{"formula": "t-HfO2 (110) slab in vacuum (P42/nmc, 8 cation layers)", "case": "Miller indices referred to a 3.6 × 3.6 × 5.2 Å cell, 2 H2O adsorbed per 26 Å² surface cell on each side", "xc": "one-shot HSE06 on r2SCAN+rVV10 orbitals and geometries", "remark": "not checked against measurements; it may have no barrier to the lower form; sensitive to the arrangement of H; only metastable; the k-mesh can miss a band edge", "E_vac − E_VBM averaged over both surfaces [eV]": 6.66, "electron affinity averaged over both surfaces [eV]": 0.60, "calculated bandgap energy (counting any surface states) [eV]": 6.06}
{"formula": "a free-standing (011) film of 12 cation layers cut from polar orthorhombic (Pca21) ZrO2", "case": "polar axis c, bare, faces named by its polarization as cut", "xc": "one-shot HSE06 on r2SCAN+rVV10 orbitals and geometries", "remark": "not checked against measurements; the film left that phase as it relaxed, and what it became depends on the search; the k-mesh can miss a band edge", "ionisation energy of the positively polarised face [eV]": 6.92, "ionisation potential at the negatively polarised face [eV]": 6.93, "electron affinity of the positive polar surface [eV]": 1.61, "Eea (negatively polarised face) [eV]": 1.62, "calculated bandgap energy (counting any surface states) [eV]": 5.31}
{"formula": "a free-standing (001) film of 8 cation layers cut from monoclinic (P21/c) Hf0.5Zr0.5O2", "case": "Hf and Zr in alternate planes, with 2 H2O taken up on each face per 27 Å² cell", "xc": "HSE06 on r2SCAN+rVV10 geometries", "remark": "not checked against measurements; sensitive to the arrangement of H; the k-mesh can miss a band edge", "depth of the valence band maximum below the higher of the two surface vacuum levels [eV]": 7.21, "lower of the two faces' vacuum levels minus the valence band edge energy [eV]": 6.91, "electron affinity (E_vac − EC), higher-E_vac face [eV]": 1.82, "electron affinity (E_vac − EC), lower-E_vac surface [eV]": 1.51, "calculated bandgap energy (counting any surface states) [eV]": 5.40}